Task: estimate the HSE06 on r2SCAN geometries result for an In atom (bonded to 6 O; 3.83 Å from the defect) at interstitial H (charge -1; as a hydroxyl; nearest metals Ga at 2.3 Å, In at 2.6 Å, Ga at 2.7 Å, In at 3.0 Å and Ga at 3.5 Å) in a-InGaO (In:Ga = 2:1) (remark: such values missed their lab check, which had only other elements; a learned potential made the glass; it may ionize in a larger cell; metals trap two of the electrons, and in HSE06 such forms are almost never as stable as charge +1; includes a lasting rearrangement of the glass).
Answer: ¹¹⁵In NQCC (C_Q) -161 MHz

Task: estimate the rev-vdW-DF2 result for the reaction CHCCHCHCHCHO* → CHCCHCCHCHO* + H* on Ru(0001).
Answer: dTS(C-H), breaking bond 1.59 angstrom, imaginary frequency of the transition state (magnitude, rigid slab) 835 cm⁻¹, Q_ads^TS (Bader, net) -1.29 e and zero-point energy correction to the forward activation energy -0.13 eV

Q: What does rev-vdW-DF2 give for Al(N(CH3)2)(Me-amd) adsorbed on Al-terminated θ-CuAl2(001) (Me-amd: N,N'-dimethylacetamidinate)?
A: The minimum Al-Al bond length between adsorbate and surface is 2.54 angstrom, the shortest interfacial Al–Cu bond, adsorbate Al to surface Cu is 2.54 angstrom, the shortest interfacial N–Al bond, adsorbate N to surface Al is 1.96 angstrom, the shortest interfacial C–Al bond, adsorbate C to surface Al is 2.10 angstrom, the length of the longest Al-N bond within the adsorbed species is 1.95 angstrom and the length of the longest C-N bond within the adsorbed species is 1.55 angstrom.

Q: What does rev-vdW-DF2//r2SCAN+rVV10 give for the reaction [CHO2]* + Ru(tmm)(CO)3 → [CHO2]Ru(tmm)(CO)2* + CO (Ru(tmm)(CO)3 = tricarbonyl(trimethylenemethane)ruthenium) at a full inhibitor layer of HCOOH (bound by HCOOH + OH* → CHO2* + H2O; 1.4 per nm²), less one molecule per cell, on methylated a-SiO2 slab modeling SiOCH, bearing 2.8 Si-CH3 groups and 1.4 OH groups per nm² (A = 1.45 nm² per cell) (remark: not checked against measurements; one patch of a glass that a learned potential made; the slab may have a lower form)?
A: The reaction energy with the products still adsorbed, referenced to the separated reactants is 0.99 eV and the reaction energy from the separated reactants to the separated products is 1.13 eV.

Task: estimate the transition-state theory on RPBE with PBEsol's prefactor result for a single Cu adatom on a pseudomorphic Co bilayer on Cu(100) (remark: not checked against measurements; the added element's arrangement is assumed).
Answer: single-path hopping rate in the most favorable direction at 25 °C 430000 s⁻¹, single-path hopping rate in the most favorable direction at 100 °C 1e+07 s⁻¹, single-path hopping rate in the most favorable direction at 250 °C 3.8e+08 s⁻¹ and single-path hopping rate in the most favorable direction at 400 °C 2.8e+09 s⁻¹

Q: What does r2SCAN+rVV10 give for PH3 adsorbed on bare CoSi2(111), ending in a Si-Co-Si trilayer (coverage 0.91 per nm², intact) (remark: not checked against measurements)?
A: The adsorption energy (negative if bound) is -1.75 eV.

Task: estimate the r²SCAN result for a C dangling bond (backed by three Si, a C adatom over a second-layer C) with added H near the interface of SiO2 on the polar faces of 4H-SiC (0.4 Å into the amorphous SiO2 from interface 1, the Si face, (0001), of 4H-SiC against SiO2) (remark: one site in one model; shallow levels aren't counted; a lower structure may be missing).
Answer: charge state of lowest formation energy for EF from Ev to Ec of 4H-SiC 0.00 e

Q: What does r2SCAN on r2SCAN+rVV10 geometries give for a Hf atom (bonded to 4 O, and to Mo of the surface) of intact adsorbed Hf(OMe)4 on bare Mo(110) (coverage 0.89 per nm²)?
A: The Bader charge on Hf in the ground state is 2.15 e, the Bader charge on Hf in the core-hole state, including the charge of the hole is 1.82 e and the ΔN_Bader of the adsorbate (core-hole state minus ground state, overestimates charge transfer) is 1.16.

Task: estimate the HSE result for N_O–Ti_Ga in β-gallium oxide (C2/m, #12) (ground-state structure at each charge state q) (remark: the pair may not be bound; the supercell may bias an open shell's anisotropy; not checked against measurements).
Answer: ΔEf (q = +1, EF = E_VBM) at a hydrostatic volume change ΔV/V0 = -1.5% 58 meV, ΔEf (q = +1, EF = E_VBM) at a hydrostatic volume change ΔV/V0 = +1.5% -57 meV, E_form(ε_biax = -2%) − E_form(ε_biax = 0), (001) plane, q = +1, EF = EV 164 meV, E_form(ε_biax = +2%) − E_form(ε_biax = 0), (001) plane, q = +1, EF = EV -69 meV, formation energy relative to the unstrained crystal at -1% strain under [100] uniaxial stress, charge +1, Fermi energy at the valence band edge 28 meV and formation energy relative to the unstrained crystal at +1% strain under [100] uniaxial stress, charge +1, Fermi energy at the valence band edge -25 meV

Q: What does r²SCAN give for an O atom (bonded to 1 In, 1 Ga and 2 Zn; 3.90 Å from the defect) at interstitial H (charge -1; as a hydroxyl; nearest metals In at 2.5 Å, In at 2.5 Å, In at 2.7 Å, Zn at 2.8 Å and Zn at 2.8 Å) in non-crystalline InGaZnO4 formed by cooling at 3 kelvin per picosecond (remark: such values missed their lab check; a learned potential made the glass; it may ionize in a larger cell; metals trap two of the electrons, and in HSE06 such forms are almost never as stable as charge +1; includes a lasting rearrangement of the glass)?
A: The electric quadrupole coupling constant C_Q of the O-17 nucleus is 3.36 MHz and the asymmetry ηQ of the quadrupole coupling tensor is 0.56.

Q: What does DFT-LDA give for Ca-substituted perovskite SrTiO3 (4 Ca on Sr sites per 8 formula units) (single SQS, (110) film under 0% biaxial strain, space group Pm, pseudocubic axes a ≤ b) (remark: the same calculation in r2SCAN+rVV10 missed its lab check; the perovskite cell's tilts and polarity may come from its cation order; for one orientation of the dopants; the cell is polar, so this may be a frozen ferroelectric's response; r2SCAN+rVV10 missed a lab check of how strain shifts anatase's soft mode; omits the quantum motion that keeps real SrTiO3 non-polar)?
A: The soft-mode frequency along the a axis is 37 cm⁻¹, the soft-mode frequency (E ∥ b) is 68 cm⁻¹, the soft-mode frequency (E ∥ c) is 104 cm⁻¹, the relative contribution of the soft mode to the lattice dielectric constant along a is 0.81, the fractional soft-mode contribution to ε_ion along b is 0.15 and the fraction of the c-axis ionic permittivity due to the soft mode is 0.37.

Task: estimate the B3LYP-D4/C-PCM with no outer waters result for the [CrF3(H2O)3] species in an aqueous medium (octahedral, spin multiplicity 4) (remark: a structure keeps a stray imaginary mode).
Answer: distance from the most positive H to its bonded O atom 0.973 angstrom, ZPE 212.8 kJ/mol and coordination number of Cr 6